Ag (elemental silver) (Fm-3m), exchange of a solute Pt atom with a neighboring Ag vacancy, hop length 2.9 Å, hop vector (0, 0.5, 0.5) in units of the lattice vectors a, b, c / RPBE (remark: not checked against measurements) / energy barrier 0.95 eV
Nb (niobium metal) (Im-3m), exchange of a solute Re atom with a neighboring Nb vacancy, hop length 2.86 Å, hop vector (0.5, 0.5, 0.5) in units of the lattice vectors a, b, c / PBEsol (remark: not checked against measurements) / energy barrier 1.44 eV
ZrSi (Cmcm), jump of one host Si atom into a neighboring Si vacancy, 2.44 Å jump with fractional vector 0, -0.16, -0.5 / PBEsol (remark: not checked against measurements) / energy barrier 0.70 eV
W (Im-3m), jump of one solute Cu atom into a neighboring W vacancy, 2.74 Å jump with fractional vector 0.5, 0.5, 0.5 / r2SCAN (remark: not checked against measurements) / energy barrier 0.60 eV
Al (Fm-3m), jump of one solute Ti atom into a neighboring Al vacancy, 2.83 Å jump with fractional vector 0, 0.5, 0.5 / r2SCAN (remark: not checked against measurements) / energy barrier 1.33 eV
Ta (tantalum metal) (Im-3m), exchange of a solute Ti atom with a neighboring Ta vacancy, hop length 2.86 Å, hop vector (0.5, 0.5, 0.5) in units of the lattice vectors a, b, c / RPBE (remark: not checked against measurements) / energy barrier 0.50 eV
Au (gold) (Fm-3m), exchange of a solute Pd atom with a neighboring Au vacancy, hop length 2.92 Å, hop vector (0, 0.5, 0.5) in units of the lattice vectors a, b, c / RPBE (remark: not checked against measurements) / energy barrier 0.78 eV
CaSi2 (calcium disilicide) (R-3m), migration of a lattice Si atom into a neighboring V_Si site, Si(6c) → Si(6c) jump between equivalent sites, d = 2.43 Å, fractional displacement (-0.33, 0.33, -0.03), site with nearest neighbor Si at 2.43 Å / RPBE (remark: not checked against measurements) / energy barrier 0.65 eV
Pt2Al3 (P-3m1), migration of a lattice Pt atom into a neighboring V_Pt site, hop length 4.23 Å, hop vector (0.33, 0.67, 0.67) in units of the lattice vectors a, b, c / RPBE (remark: not checked against measurements; the jump passes through an intermediate minimum) / energy barrier 2.33 eV
LaSi2 (I41/amd), jump of one host La atom into a neighboring La vacancy, 4.07 Å jump with fractional vector 0, -0.5, 0.25 / RPBE (remark: not checked against measurements) / energy barrier 3.05 eV
Ru (P63/mmc), jump of one solute Pd atom into a neighboring Ru vacancy, 2.7 Å jump with fractional vector 1, 1, 0 / PBEsol (remark: not checked against measurements) / energy barrier 1.96 eV
W5Si3 (pentatungsten trisilicide) (I4/mcm), migration of a lattice W atom into a neighboring V_W site, 2.73 Å hop between equivalent W 16k sites, jump vector (-0.2, 0.2, 0) in fractional coordinates / PBEsol (remark: not checked against measurements) / energy barrier 2.97 eV
PdSi (palladium monosilicide) (Pnma), migration of a lattice Si atom into a neighboring V_Si site, hop length 3.54 Å, hop vector (-0.5, 0, 0.36) in units of the lattice vectors a, b, c / RPBE (remark: not checked against measurements) / energy barrier 1.38 eV
VSi2 (vanadium disilicide) (P6_222), migration of a lattice Si atom into a neighboring V_Si site, hop length 2.47 Å, hop vector (0.33, 0.16, 0.33) in units of the lattice vectors a, b, c / RPBE (remark: not checked against measurements) / energy barrier 0.69 eV
Rh2Si (Pnma), jump of one host Rh atom into a neighboring Rh vacancy, 2.77 Å jump with fractional vector 0.32, -0.5, 0.13, from the 4c Rh site whose nearest neighbor is Si at 2.47 Å to the 4c Rh site whose nearest neighbor is Si at 2.39 Å / RPBE (remark: not checked against measurements) / energy barrier 0.81 eV / energy barrier of the reverse jump 0.84 eV
TiSi (titanium monosilicide) (Pnma), migration of a lattice Ti atom into a neighboring V_Ti site, hop length 3.23 Å, hop vector (0.15, 0.5, 0.5) in units of the lattice vectors a, b, c / r2SCAN (remark: not checked against measurements) / energy barrier 3.51 eV
Al3Ti (titanium trialuminide) (I4/mmm), migration of a lattice Al atom into a neighboring V_Al site, migration path within the Al 4d sublattice of the D022 lattice, length 2.71 Å, fractional vector [-0.5, -0.5, 0] / RPBE (remark: not checked against measurements) / energy barrier 0.50 eV
Ni2Si (dinickel silicide) (Pnma), migration of a lattice Ni atom into a neighboring V_Ni site, diffusion step of 2.54 Å between Ni sites, from 4c (closest atom Si, 2.32 Å away) to 4c (closest atom Si, 2.29 Å away), displacement -0.29, -0.5, 0.15 in lattice coordinates / r2SCAN (remark: not checked against measurements) / energy barrier 0.98 eV / energy barrier of the reverse jump 0.97 eV
CuAl (C2/m), migration of a lattice Al atom into a neighboring V_Al site, 2.9 Å hop, Δr = (0.25, 0, 0.01) in fractional coordinates of the cell with β = 125°, from the Al 4i site (NN Cu, 2.50 Å) to a symmetry-equivalent site / RPBE (remark: not checked against measurements) / energy barrier 0.67 eV
Cu (copper) (Fm-3m), exchange of a solute Ru atom with a neighboring Cu vacancy, hop length 2.53 Å, hop vector (0, 0.5, 0.5) in units of the lattice vectors a, b, c / r2SCAN (remark: not checked against measurements; not relaxed in its magnetic state) / energy barrier 1.01 eV
Rh (Fm-3m), jump of one solute Cu atom into a neighboring Rh vacancy, 2.69 Å jump with fractional vector 0, 0.5, 0.5 / RPBE (remark: not checked against measurements) / energy barrier 0.80 eV
Cu3Al (Pmmn), migration of a lattice Al atom into a neighboring V_Al site, hop distance d = 4.19 Å, (Δx/a, Δy/b, Δz/c) = (-1, 0, 0), axes chosen so that a < b / PBEsol (remark: not checked against measurements) / energy barrier 4.04 eV
Ir (iridium) (Fm-3m), exchange of a solute Nb atom with a neighboring Ir vacancy, hop length 2.72 Å, hop vector (0, 0.5, 0.5) in units of the lattice vectors a, b, c / r2SCAN (remark: not checked against measurements) / energy barrier 2.18 eV
ZrAl (Cmcm), migration of a lattice Zr atom into a neighboring V_Zr site, hop length 4.27 Å, hop vector (0, 0, 1) in units of the lattice vectors a, b, c / PBEsol (remark: not checked against measurements; may depend on the cell's size) / energy barrier 3.98 eV